Simulation summary

r2SCAN run on (0001) Ba3Si6O12N2 surface (P-3) finished: surface energy = 0.90 J/m2
r2SCAN+rVV10 run on PbCuAsO4 (P-1), (011) surface finished: surface energy = 0.46 J/m2
r2SCAN run on Ni2GaS3 (Pnma), (010) surface finished: surface energy = 0.54 J/m2
r2SCAN run on platinum silver silicide (Pt9Ag17Si) (R3m), (10-11) face finished: surface energy = 1.11 J/m2
r2SCAN run on Ag18CuN6Se5O18 (P3), (0001) surface finished: surface energy = 0.41 J/m2
r2SCAN run on BaAu2In2 intermetallic (Pnma), (001) face finished: surface energy = 0.66 J/m2
r2SCAN+rVV10 run on Ba3SiO5 (tribarium silicate) (I4/mcm), (101) face finished: surface energy = 0.98 J/m2
r2SCAN run on manganese palladium arsenide (MnPd7As2) (I4/mmm), (001) face finished: surface energy = 0.99 J/m2
r2SCAN run on LiTi2Ir3 intermetallic (P-3m1), (10-14) face finished: surface energy = 2.71 J/m2
r2SCAN run on (110) α-magnesium silver antimonide surface (remark: perhaps lowered by a distortion) finished: surface energy = 0.52 J/m2
r2SCAN+rVV10 run on lead cadmium oxide (Pb23CdO24) (Amm2), (011) face finished: surface energy = 0.45 J/m2
r2SCAN+rVV10 run on potassium copper chloride (K2CuCl5) (I4mm), (101) face finished: surface energy = 0.21 J/m2
r2SCAN run on Tb3Pt2In3 intermetallic (P-62m), (10-10) face finished: surface energy = 1.19 J/m2
r2SCAN run on zirconium copper silicide (ZrCuSi) (Pnma), (111) face finished: surface energy = 2.13 J/m2
r2SCAN run on magnesium cadmium beryllium telluride (Mg7Cd24BeTe32) (Fmm2), (010) face finished: surface energy = 0.29 J/m2
r2SCAN+rVV10 run on Fe2IrGa intermetallic (F-43m), (210) face finished: surface energy = 2.46 J/m2